Calculated properties

Formula  Space group  Case  Functional  Remark  ¹¹⁵In isotropic hyperfine constant [MHz]  Anisotropic ¹¹⁵In hyperfine interaction constant b (A∥ = a + 2b) [MHz]
bixbyite In₂O₃  -  point defect Tc_In, charge +2, spin 1, on the In site with 6 O at a mean 2.19 Å, about C2 symmetry, nucleus: In with 6 O at 2.12 to 2.36 Å, 3.87 Å from the atom with the most spin, mean of 2 alike  r2SCAN on HSE06 geometries  the isotropic part lacks core polarization  13.9  1.04
cubic InP  F4̄3m, no. 216  point defect Si_P, charge 0, spin 1/2, about Cs symmetry, nucleus: In with 4 P at 2.56 to 2.57 Å, 6.47 Å from the atom with the most spin, mean of 2 alike  PBEsol on HSE06 geometries  sensitive to the k-mesh; the isotropic part lacks core polarization  -8.53  5.34
InGaZnO₄  P2/m, no. 10  nearest-neighbor W_In–V_In pair, Ga and Zn ordered in rows, charge +1, spin 1/2, on the In site with 6 O at a mean 2.19 Å and the In site with 6 O at a mean 2.19 Å, about C1 symmetry, nucleus: In with 6 O at 2.07 to 2.47 Å, 4.05 Å from the atom with the most spin  HSE  the isotropic part lacks core polarization  -4.03  0.22